Calculated properties

At the DFT (LDA) level, a (10-10) slab of Al5Si (P-62m) (12.7 Å slab) shows a surface energy of 1.11 J/m². According to DFT (LDA), a (010) slab of PtPd5GeSi2 (Amm2) (5.6 Å slab) (remark: doubtful: it includes the strain energy of another functional's geometry) has a surface energy of 2.00 J/m². According to DFT-PBEsol, a (001) slab of ReTe2 (Pa-3) (13.1 Å slab) has a surface energy of 0.66 J/m². At the DFT-HSE06 level, a (100) slab of TaNbNi (Fddd) (7.5 Å slab) (remark: doubtful: it includes the strain energy of another functional's geometry) shows a surface energy of 2.59 J/m². At the SCAN+rVV10 level, a (101) slab of Ti2Ge (I4/mcm) (3.9 Å slab) (remark: doubtful: it includes the strain energy of another functional's geometry) shows a surface energy of 2.16 J/m². According to r²SCAN+SOC, a (010) slab of CuInGa3 (P2_1/m) (3.9 Å slab) has a surface energy of 0.68 J/m². According to DFT-PBEsol, a (110) slab of AuCu2Zn (Pmmm) (8.7 Å slab) has a surface energy of 1.21 J/m². At the HISS+SOC level, a (100) slab of Cd3STe2 (Imm2) (11.1 Å slab) (remark: doubtful: it includes the strain energy of another functional's geometry) shows a surface energy of 0.29 J/m². According to vdW-DF2, a (100) slab of KBa2BiO5 (Immm) (8.6 Å slab) (remark: doubtful: it includes the strain energy of another functional's geometry) has a surface energy of 0.60 J/m². According to DFT-PBEsol, a (110) slab of Ta2WCu (P4/mmm) (4.6 Å slab) has a surface energy of 2.61 J/m². According to BLYP, a (001) slab of CsAlTe2 (C2/c) (11.9 Å slab) (remark: doubtful: it includes the strain energy of another functional's geometry) has a surface energy of 0.21 J/m². At the SCAN+rVV10 level, the (110) surface of Ta3W2Mo (P4/mmm) (4.5 Å film) (remark: doubtful: it includes the strain energy of another functional's geometry) shows a surface energy of 3.23 J/m². At the DFT-r2SCAN level, a (001) slab of Sb5Se8 (F-43m) (11.7 Å slab) shows a surface energy of 0.11 J/m². At the DFT-PBEsol level, a (010) slab of TaNbAsP (Cm) (6.7 Å slab) shows a surface energy of 2.69 J/m². According to PET-MAD-S 1.6 (machine-learned potential), a (10-10) slab of GaBiTe2 (R-3m) (5.1 Å slab) has a surface energy of 0.32 J/m². At the SCAN+rVV10 level, a (010) slab of HfNb2Sn (P2_1/m) (3.6 Å slab) (remark: doubtful: it includes the strain energy of another functional's geometry) shows a surface energy of 2.20 J/m². At the DFT-r2SCAN level, the (10-11) surface of Sc2Hf2Co3 (R-3m) (11.2 Å film) shows a surface energy of 1.87 J/m². At the DFT-HSE06 level, a (100) slab of NbRhNi (Amm2) (13.5 Å slab) (remark: doubtful: it includes the strain energy of another functional's geometry) shows a surface energy of 2.46 J/m². According to DFT-HSE06, a (100) slab of SrRuSi2 (P2_1/m) (9.0 Å slab) (remark: doubtful: it includes the strain energy of another functional's geometry) has a surface energy of 1.04 J/m². At the SevenNet-l3i5 (machine-learned potential) level, a (010) slab of MgCdSSe (Pm) (14.6 Å slab) shows a surface energy of 0.41 J/m². At the PET-OMat-S (machine-learned potential) level, a (111) slab of L12 TbTl3 (5.4 Å slab) (remark: not the ground state) shows a surface energy of 0.55 J/m². At the WC level, the (101) surface of SrCa2Au3 (P4/mmm) (3.4 Å film) shows a surface energy of 1.15 J/m². At the DFT-r2SCAN level, a (100) slab of HfTiCu3 (P4/nmm) (6.3 Å slab) shows a surface energy of 2.23 J/m². According to PET-MAD-S 1.6 (machine-learned potential), a (110) slab of TiTa2Ru4Al (P4/mmm) (4.4 Å slab) has a surface energy of 2.48 J/m². At the DFT-PBEsol level, a (100) slab of La2Cr2CSi2 (I4/mmm) (9.9 Å slab) shows a surface energy of 1.52 J/m². According to DFT-PBEsol, the (11-20) surface of AlBNP (P3m1) (9.5 Å film) has a surface energy of 1.42 J/m². At the DFT-r2SCAN level, a (110) slab of Ca3Zn2Si4 (C2/m) (7.7 Å slab) shows a surface energy of 1.01 J/m². At the EAM (force field) level, a (010) slab of Ta5Mo3 (C2/m) (8.0 Å slab) shows a surface energy of 2.47 J/m². According to SOGGA, the (11-20) surface of Hf2AlN (R-3m) (4.7 Å film) (remark: doubtful: it includes the strain energy of another functional's geometry) has a surface energy of 2.23 J/m². According to r²SCAN+SOC, a (110) slab of PtPd8As2 (C2/m) (3.8 Å slab) (remark: doubtful: it includes the strain energy of another functional's geometry) has a surface energy of 1.33 J/m². At the DFT-PBEsol level, a (10-11) slab of SrLa2 (P-3m1) (12.4 Å slab) shows a surface energy of 0.65 J/m². According to HSEsol, a (110) slab of Nb2Mo2CN3 (P2/m) (7.6 Å slab) (remark: doubtful: it includes the strain energy of another functional's geometry) has a surface energy of 2.80 J/m².